Simulation summary

Within r²SCAN+D3(BJ)-ATM, O incorporated on the Cl sublattice (OCl) in matlockite-type calcium hydride chloride (1 out of 16) is found to have a net spin magnetization integrated over the cell of 1 μB and a max. atomic spin moment m_s of 0.839 μB.
Neutral interstitial Cl (Cl_i) in ilmenite-type sodium manganese trichloride (30-atom host supercell) was studied in DFT (PBEsol), where its net spin magnetization integrated over the cell equals 29 μB and its max. atomic spin moment m_s equals 4.432 μB.
Sb incorporated on the Cd sublattice (SbCd) in Mg2CdZnTe4 (space group I-42m) (1 out of 4) was studied in DFT (PBEsol) (remark: doubtful), where its net spin magnetization integrated over the cell equals 0.250 μB and its max. atomic spin moment m_s equals 0.076 μB.
Within WC, Zn incorporated on the Ga sublattice (ZnGa) (site 2 of 3) in ScGa3Al3N7 (space group R3m) (with 16.7% zinc) (remark: doubtful: the moment doesn't fit the electron count, so bands are partly filled on this k-mesh) is found to have a net spin magnetization integrated over the cell of 0.707 μB and a max. atomic spin moment m_s of 0.302 μB.